Computed values

Task: estimate the Ziman's formula (on r²SCAN's electron-phonon coupling, with PBEsol's spin-orbit correction) result for La3Bi2Te in Immm (spin-orbit: if heavy).
Answer: rise of the phonon-limited resistivity with temperature at 300 K in r2SCAN, with any correction for spin-orbit coupling 0.345 % per K

Task: estimate the Ziman's formula (on r²SCAN's electron-phonon coupling, with PBEsol's spin-orbit correction) result for CaLaPt in P4/mmm.
Answer: rise of the phonon-limited resistivity with temperature at 300 K in r2SCAN, with any correction for spin-orbit coupling 0.343 % per K

Task: estimate the Ziman's formula (on r²SCAN's electron-phonon coupling, with PBEsol's spin-orbit correction) result for Mg4Ta2WAu5 in P4/mmm (spin-orbit: if heavy).
Answer: rise of the phonon-limited resistivity with temperature at 300 K in r2SCAN, with any correction for spin-orbit coupling 0.345 % per K

Q: What does Ziman's formula (on r²SCAN's electron-phonon coupling, with PBEsol's spin-orbit correction) give for 1T-titanium ditelluride?
A: The rise of the phonon-limited resistivity with temperature at 300 K in r2SCAN, with any correction for spin-orbit coupling is 0.354 % per K.

Q: What does Ziman's formula (on r²SCAN's electron-phonon coupling, with PBEsol's spin-orbit correction) give for Mg2Ti3WN6 in R3m (spin-orbit: if heavy)?
A: The rise of the phonon-limited resistivity with temperature at 300 K in r2SCAN, with any correction for spin-orbit coupling is 0.437 % per K.

Q: What does Ziman's formula (on r²SCAN's electron-phonon coupling, with PBEsol's spin-orbit correction) give for Mo4P3Te2 in R3m (spin-orbit: if heavy)?
A: The rise of the phonon-limited resistivity with temperature at 300 K in r2SCAN, with any correction for spin-orbit coupling is 0.394 % per K.

Q: What does Ziman's formula (on r²SCAN's electron-phonon coupling, with PBEsol's spin-orbit correction) give for Ta2W3Sb2 in I4/mmm (spin-orbit: if heavy)?
A: The rise of the phonon-limited resistivity with temperature at 300 K in r2SCAN, with any correction for spin-orbit coupling is 0.351 % per K.

Q: What does Ziman's formula (on r²SCAN's electron-phonon coupling, with PBEsol's spin-orbit correction) give for TaMo2 in P4/mmm?
A: The rise of the phonon-limited resistivity with temperature at 300 K in r2SCAN, with any correction for spin-orbit coupling is 0.378 % per K.

Q: What does Ziman's formula (on r²SCAN's electron-phonon coupling, with PBEsol's spin-orbit correction) give for Sc5SbTe5 in C2/m?
A: The rise of the phonon-limited resistivity with temperature at 300 K in r2SCAN, with any correction for spin-orbit coupling is 0.363 % per K.

Task: estimate the Ziman's formula (on r²SCAN's electron-phonon coupling, with PBEsol's spin-orbit correction) result for Th3PaC4 in R-3m (spin-orbit: if heavy).
Answer: rise of the phonon-limited resistivity with temperature at 300 K in r2SCAN, with any correction for spin-orbit coupling 0.419 % per K

Q: What does Ziman's formula (on r²SCAN's electron-phonon coupling, with PBEsol's spin-orbit correction) give for ZrGeSb in P4/nmm (spin-orbit: if heavy)?
A: The rise of the phonon-limited resistivity with temperature at 300 K in r2SCAN, with any correction for spin-orbit coupling is 0.363 % per K.

Q: What does Ziman's formula (on r²SCAN's electron-phonon coupling, with PBEsol's spin-orbit correction) give for Hf4C3 in C2/m (spin-orbit: if heavy)?
A: The rise of the phonon-limited resistivity with temperature at 300 K in r2SCAN, with any correction for spin-orbit coupling is 0.456 % per K.

Q: What does Ziman's formula (on r²SCAN's electron-phonon coupling, with PBEsol's spin-orbit correction) give for Hf2B2N in P6_3/mmc (spin-orbit: if heavy)?
A: The rise of the phonon-limited resistivity with temperature at 300 K in r2SCAN, with any correction for spin-orbit coupling is 0.442 % per K.

Q: What does Ziman's formula (on r²SCAN's electron-phonon coupling, with PBEsol's spin-orbit correction) give for Mg2HfB6 in P6/mmm (spin-orbit: if heavy)?
A: The rise of the phonon-limited resistivity with temperature at 300 K in r2SCAN, with any correction for spin-orbit coupling is 0.582 % per K.

Task: estimate the Ziman's formula (on r²SCAN's electron-phonon coupling, with PBEsol's spin-orbit correction) result for V2WRe in P4/mmm.
Answer: rise of the phonon-limited resistivity with temperature at 300 K in r2SCAN, with any correction for spin-orbit coupling 0.399 % per K

Q: What does Ziman's formula (on r²SCAN's electron-phonon coupling, with PBEsol's spin-orbit correction) give for YSnGe in Cmcm (spin-orbit: if heavy)?
A: The rise of the phonon-limited resistivity with temperature at 300 K in r2SCAN, with any correction for spin-orbit coupling is 0.352 % per K.